Si$_2$CN$_4$ in Aea2, #41; HSE06+BSE; binding energy of the lowest Q = 0 exciton 1.514 eV; n at 589 nm including e–h interaction 1.900
NbNO$_2$F$_6$ in C2/m, #12, at 1 GPa; HSE06+BSE; binding energy of the lowest Q = 0 exciton 3.203 eV; E$_{opt}$ (first bright exciton) 4.265 eV; n at 589 nm including e–h interaction 1.601
K2NaLaF6 in I4/m, +0.75% biaxial strain in the (001) plane; HSE06+BSE (remark: doubtful); binding energy of the lowest Q = 0 exciton 2.775 eV; E$_{opt}$ (first bright exciton) 6.330 eV; n at 589 nm including e–h interaction 1.473
YTaO4 in Cmc21, -1.5% uniaxial strain along [001]; HSE06+BSE; binding energy of the lowest Q = 0 exciton 0.504 eV; E$_{opt}$ (first bright exciton) 4.833 eV; n at 589 nm including e–h interaction 2.215
C$_2$H$_7$N$_3$O$_2$ in P$\bar{1}$, #2, at 4 GPa; HSE06+BSE; binding energy of the lowest Q = 0 exciton 2.772 eV
Sr2SnBr8 in C2/m; HSE06+BSE; binding energy of the lowest Q = 0 exciton 0.734 eV; E$_{opt}$ (first bright exciton) 1.318 eV
lutetium(III) fluoride (LuF$_3$) in P6$_3$/mmc, #194, on the lattice of NpF3; HSE06+BSE (remark: doubtful); binding energy of the lowest Q = 0 exciton 2.581 eV; E$_{opt}$ (first bright exciton) 6.279 eV; n at 589 nm including e–h interaction 1.704 [measured: unstrained LuF3 (Pnma): refractive index 1.525 (at 589 nm)]
BaTiO3 in Amm2, +4.5% shear strain between [010] and [100]; HSE06+BSE; binding energy of the lowest Q = 0 exciton 0.434 eV; E$_{opt}$ (first bright exciton) 3.821 eV; n at 589 nm including e–h interaction 2.381 [measured: unstrained BaTiO3 (orthorhombic, Amm2): refractive index 2.395 (at 589 nm, least principal value)]
PbHfN2O8 in P-3; HSE06+BSE; binding energy of the lowest Q = 0 exciton 0.876 eV; E$_{opt}$ (first bright exciton) 4.723 eV; n at 589 nm including e–h interaction 2.118
C$_3$H$_3$BrO$_2$ in Cmc2$_1$, #36, at 1 GPa; HSE06+BSE; binding energy of the lowest Q = 0 exciton 2.030 eV; E$_{opt}$ (first bright exciton) 3.235 eV; E$_{onset}$ (α = 10 μm⁻¹) 3.101 eV
iodine(V) fluoride (IF$_5$) in Cmc2$_1$, #36; HSE06+BSE; binding energy of the lowest Q = 0 exciton 2.918 eV; E$_{opt}$ (first bright exciton) 3.696 eV; n at 589 nm including e–h interaction 1.607
YScO$_4$ in Cm, #8, +0.5% biaxial strain in the (001) plane; HSE06+BSE; binding energy of the lowest Q = 0 exciton 1.086 eV; E$_{opt}$ (first bright exciton) 4.363 eV; n at 589 nm including e–h interaction 2.119
C$_6$H$_5$NO$_2$ in P$\bar{1}$, #2; HSE06+BSE; binding energy of the lowest Q = 0 exciton 2.776 eV; E$_{opt}$ (first bright exciton) 3.321 eV
Be$_2$F$_3$I in Cm, #8; HSE06+BSE; binding energy of the lowest Q = 0 exciton 1.524 eV; E$_{opt}$ (first bright exciton) 4.749 eV; n at 589 nm including e–h interaction 1.652
SOBr$_2$ in P2$_1$/m, #11; HSE06+BSE; binding energy of the lowest Q = 0 exciton 1.380 eV; E$_{opt}$ (first bright exciton) 2.363 eV
CsBrI$_6$ in R$\bar{3}$m, #166; HSE06+BSE; binding energy of the lowest Q = 0 exciton 0.670 eV; E$_{opt}$ (first bright exciton) 1.544 eV; E$_{onset}$ (α = 10 μm⁻¹) 1.485 eV